Computed values

Q: What does BEEF-vdW give for LaCuO3 (R-3c)?
A: The density of electronic states g(E) within roughly 0.4 eV on either side of the Fermi level is 0.307 states/eV per atom.

Q: What does HSE12 give for a neutral B interstitial in Y3GeTe2 (P-3m1) (24-atom cell)?
A: The density of electronic states g(E) within roughly 0.4 eV on either side of the Fermi level is 0.295 states/eV per atom.

Task: estimate the PBEsol result for a neutral Si vacancy (site 4 of 6) in Si6GeSn5 (Cm) (36-atom cell).
Answer: density of electronic states g(E) within roughly 0.4 eV on either side of the Fermi level 0.224 states/eV per atom

Q: What does HSE06 give for a neutral N interstitial in Ta3WS7Se (Cm) (36-atom cell)?
A: The density of electronic states g(E) within roughly 0.4 eV on either side of the Fermi level is 0.354 states/eV per atom.

Q: What does HSE06 give for a neutral Zn vacancy in Mg3La4Zn (P4/mmm) (32-atom cell)?
A: The density of electronic states g(E) within roughly 0.4 eV on either side of the Fermi level is 0.829 states/eV per atom.

Task: estimate the r²SCAN result for a neutral Cu-on-Ti antisite defect (Cu_Ti) (next to 8 Ru) in intermetallic Ti3Ru2Cu (P4/mmm, #123) (24-atom cell).
Answer: density of electronic states g(E) within roughly 0.4 eV on either side of the Fermi level 0.687 states/eV per atom

Q: What does HSE06 give for the neutral N vacancy (V_N) (site 7 of 8) in Hf6ZrNbN8 (hafnium zirconium niobium nitride) (Cm, #8) (48-atom cell) (remark: doubtful: the cells may differ in a second way, such as a distortion that only some of them made, so their differences needn't come from the stated change)?
A: The density of electronic states g(E) within roughly 0.4 eV on either side of the Fermi level is 0.258 states/eV per atom.

Q: What does mBEEF give for substitutional Bi on the Sc site (Bi_Sc) (next to 3 Sb, 2 Sc and 3 Te) in Sb3 Sc10 Te3 (P-62m, #189) (1 in 20)?
A: The density of electronic states g(E) within roughly 0.4 eV on either side of the Fermi level is 0.754 states/eV per atom.

Q: What does rMGGAC give for substitutional As on the Si site (As_Si) (site 3 of 5) in W3Mo2Si10 (tungsten molybdenum silicide) (I4/mmm, #139) (10% As)?
A: The density of electronic states g(E) within roughly 0.4 eV on either side of the Fermi level is 0.160 states/eV per atom.

Q: What does PBEsol give for substitutional Mn on the Nb site (Mn_Nb) in intermetallic Ti2NbCo3 (C2/c, #15) (1 in 4)?
A: The density of electronic states g(E) within roughly 0.4 eV on either side of the Fermi level is 0.803 states/eV per atom, the spin polarisation in the vicinity of the Fermi level is 1.69 %, the net magnetic moment of the simulation cell (spin only) is 0.993 μ_B and the maximum site-projected spin moment is 0.623 μ_B.

Task: estimate the r²SCAN result for intermetallic Y2IrNi3Ga4 (P-4m2, #115).
Answer: density of electronic states g(E) within roughly 0.4 eV on either side of the Fermi level 0.574 states/eV per atom

Task: estimate the HSE06 result for substitutional Zr on the Ti site (Zr_Ti) (site 1 of 6) in C1 N3 Ti6 V2 (Cm, #8) (1 in 18).
Answer: density of electronic states g(E) within roughly 0.4 eV on either side of the Fermi level 0.430 states/eV per atom

Q: What does r2SCAN+rVV10 give for VReMoO8 (vanadium rhenium molybdenum oxide) (P3m1, #156)?
A: The density of electronic states g(E) within roughly 0.4 eV on either side of the Fermi level is 0.222 states/eV per atom, the spin polarisation in the vicinity of the Fermi level is 97.90 %, the maximum site-projected spin moment is 1.610 μ_B and the alloy formation enthalpy from the P-3m1 parent compounds VMo2O8 and VRe2O8 is -8.861 meV per atom.

Q: What does OFR2 give for ScHf2B6 (scandium hafnium boride) (P-31m, #162)?
A: The density of electronic states g(E) within roughly 0.4 eV on either side of the Fermi level is 0.173 states/eV per atom.

Q: What does PBEsol give for intermetallic FeNi2W (P4/mmm, #123)?
A: The density of electronic states g(E) within roughly 0.4 eV on either side of the Fermi level is 0.762 states/eV per atom.

Task: estimate the HSE06 result for neutral interstitial N (N_i) in intermetallic Be2Hf (P6/mmm, #191) (36-atom cell).
Answer: density of electronic states g(E) within roughly 0.4 eV on either side of the Fermi level 0.369 states/eV per atom

Q: What does PBEsol give for intermetallic WCo2Ni (P4/mmm, #123)?
A: The density of electronic states g(E) within roughly 0.4 eV on either side of the Fermi level is 0.838 states/eV per atom.

Q: What does r²SCAN give for Ti2Hf2MoC5 (titanium hafnium molybdenum carbide) (R-3m, #166)?
A: The density of electronic states g(E) within roughly 0.4 eV on either side of the Fermi level is 0.224 states/eV per atom.

Q: What does OFR2 give for a neutral Ti-on-Sb antisite defect (Ti_Sb) (next to 10 Ti) in Ti10PtSb5 (titanium platinum antimonide) (I422, #97) (32-atom cell)?
A: The density of electronic states g(E) within roughly 0.4 eV on either side of the Fermi level is 0.968 states/eV per atom.

Q: What does r²SCAN give for a neutral Sn-on-Ta antisite in TaFe2Sn (Fm-3m) (32-atom cell) (remark: not the ground state)?
A: The density of electronic states g(E) within roughly 0.4 eV on either side of the Fermi level is 0.844 states/eV per atom, the spin polarisation in the vicinity of the Fermi level is -43.94 %, the net magnetic moment of the simulation cell (spin only) is 25.73 μ_B and the maximum site-projected spin moment is 2.214 μ_B.

Q: What does HISS give for substitutional Co on the Ni site (Co_Ni) in intermetallic Ba3CaNi (R-3m, #166) (1 in 7)?
A: The density of electronic states g(E) within roughly 0.4 eV on either side of the Fermi level is 0.687 states/eV per atom.

Task: estimate the SOGGA result for Sb3Te2 (R-3m).
Answer: density of electronic states g(E) within roughly 0.4 eV on either side of the Fermi level 0.518 states/eV per atom

Q: What does OFR2 give for Mo3 Re1 S6 Te2 (P1, #1)?
A: The density of electronic states g(E) within roughly 0.4 eV on either side of the Fermi level is 0.251 states/eV per atom.

Task: estimate the r2SCAN+rVV10 result for Cr1 S8 Sb3 (R-3m, #166).
Answer: density of electronic states g(E) within roughly 0.4 eV on either side of the Fermi level 0.297 states/eV per atom, spin polarisation in the vicinity of the Fermi level -10.90 % and maximum site-projected spin moment 2.695 μ_B